When Nb on Zr's site in amorphous Ru50Zr50 (mean over sites) is calculated with r2SCAN (remark: this method missed its lab check; a learned potential made the glass; only 1 site gave a value; sites were chosen for an easy hop of the host's atom), the excess activation energy of vacancy-mediated hopping over Zr's own (hop barrier difference less vacancy binding) is 0.34 eV. When Zr-site Sn in amorphous Ru50Zr50 (sample mean, one value per site) is calculated with PBEsol on r2SCAN geometries (remark: the same calculation in r2SCAN missed its lab check; a learned potential made the glass; only 1 site gave a value; sites were chosen for an easy hop of the host's atom), the excess activation energy of vacancy-mediated hopping over Zr's own (hop barrier difference less vacancy binding) is -0.18 eV. When Zr-site In in amorphous Zr41Si11N48 (sample mean, one value per site) is calculated with r2SCAN (remark: not checked against measurements; a learned potential made the glass; some hops differ from the host atom's; other atoms move most in some hops; sites were chosen for an easy hop of the host's atom), the excess activation energy of vacancy-mediated hopping over Zr's own (hop barrier difference less vacancy binding) is -1.46 eV.